DFT results

Compound, Space group, Case, Method, Result
tetragonal InMn₂Rh₃, P4/mmm, [001] axis strained uniaxially by +0.8%, LAK, N(E) within ~0.2 eV of E_F 0.620 states/eV per atom; spin polarization P close to the Fermi level 39.24 %; maximum spin magnetic moment on a single atom 3.999 μ_B; total energy per atom referenced to zero strain 0.466 meV atom⁻¹; axial stress under uniaxial loading (tensile positive) 1.287 GPa
hexagonal TiPtSn, P6₃/mmc, using the TiPtAl cell parameters, HSE06, N(E) within ~0.2 eV of E_F 0.529 states/eV per atom
Z-phase NbCrN, -, -, r2SCAN+rVV10, N(E) within ~0.2 eV of E_F 0.365 states/eV per atom
tetragonal W₂N, P4₂/mnm, -, r2SCAN, N(E) within ~0.2 eV of E_F 0.574 states/eV per atom
tetragonal CoSn₂, I4/mcm, [100] axis strained uniaxially by +3%, SCAN+rVV10, N(E) within ~0.2 eV of E_F 0.443 states/eV per atom
orthorhombic Nb₃GaN, Cmcm, under biaxial strain of +1.6% in the (001) plane, PBEsol, N(E) within ~0.2 eV of E_F 0.501 states/eV per atom; total energy per atom referenced to zero strain 8.338 meV atom⁻¹; average in-plane stress (tensile positive) 5.742 GPa
Hg4SnS5, R-3m, -, r2SCAN+rVV10, N(E) within ~0.2 eV of E_F 0.225 states/eV per atom
B4NP2Sb, P3m1, -, mBEEF, N(E) within ~0.2 eV of E_F 0.098 states/eV per atom
tetragonal NiAu₃In, I4mm, under 5 GPa, r2SCAN, N(E) within ~0.2 eV of E_F 0.475 states/eV per atom
trigonal AlGa₃AsSb₃, P3m1, under biaxial strain of +2% in the (0001) plane, MS-PBEl, N(E) within ~0.2 eV of E_F 0.039 states/eV per atom
tetragonal Al₃Cu₄, I4/mmm, -, LDA, N(E) within ~0.2 eV of E_F 0.188 states/eV per atom
rhombohedral TiAg₂Al₄, R-3m, -, WC, N(E) within ~0.2 eV of E_F 0.401 states/eV per atom
La4Rh2Cu3Au, Cm, +1% biaxial strain in the (001) plane, PBEsol, N(E) within ~0.2 eV of E_F 0.631 states/eV per atom; total energy per atom referenced to zero strain 0.998 meV atom⁻¹; average in-plane stress (tensile positive) 0.797 GPa
FeCu7, I4/mmm, on the lattice of FePd7, HSE06, N(E) within ~0.2 eV of E_F 0.225 states/eV per atom; spin polarization P close to the Fermi level 2.90 %; maximum spin magnetic moment on a single atom 3.658 μ_B
tetragonal TiIr₂Al₅, I4/mmm, -, WC, N(E) within ~0.2 eV of E_F 0.416 states/eV per atom
tetragonal MnGe₂, I4/mmm, -, LDA, N(E) within ~0.2 eV of E_F 0.468 states/eV per atom; Fermi velocity averaged over the Fermi surface 3.351 10⁵ m/s; spin polarization P close to the Fermi level 70.03 %; maximum spin magnetic moment on a single atom 1.065 μ_B
VRuPd2, P4/mmm, -, PBEsol, N(E) within ~0.2 eV of E_F 0.874 states/eV per atom; Fermi velocity averaged over the Fermi surface 3.017 10⁵ m/s; G_Hill 127.7 GPa; Young's modulus (Voigt–Reuss–Hill average) 327.8 GPa; stiffness matrix element C11 365.1 GPa; stiffness matrix element C12 210.6 GPa
orthorhombic TaP, Cmcm, -, TM, N(E) within ~0.2 eV of E_F 0.465 states/eV per atom; Fermi velocity averaged over the Fermi surface 4.790 10⁵ m/s
Y2AgCd, P4/mmm, -, MS2, N(E) within ~0.2 eV of E_F 0.797 states/eV per atom; Fermi velocity averaged over the Fermi surface 3.569 10⁵ m/s
tetragonal Ti₂MoNi, P4/mmm, using the Ti₂MoPd cell parameters, LDA, N(E) within ~0.2 eV of E_F 0.931 states/eV per atom; Fermi velocity averaged over the Fermi surface 2.880 10⁵ m/s
tetragonal BaCdPt, P4/nmm, under biaxial strain of +2.4% in the (001) plane, r2SCAN, N(E) within ~0.2 eV of E_F 0.246 states/eV per atom; total energy per atom referenced to zero strain 3.996 meV atom⁻¹; average in-plane stress (tensile positive) 0.963 GPa
trigonal ZrSeTe, P3m1, under biaxial strain of +2.4% in the (0001) plane, LDA, N(E) within ~0.2 eV of E_F 0.206 states/eV per atom
hexagonal SrPtZn₄, P-6m2, -, PBEsol, N(E) within ~0.2 eV of E_F 0.520 states/eV per atom
monoclinic AgZnBi, C2/m, "biaxially strained by +2.4% in the (010) plane, cell otherwise fixed", r2SCAN, N(E) within ~0.2 eV of E_F 0.248 states/eV per atom; total energy per atom referenced to zero strain 7.908 meV atom⁻¹; average in-plane stress (tensile positive) 2.091 GPa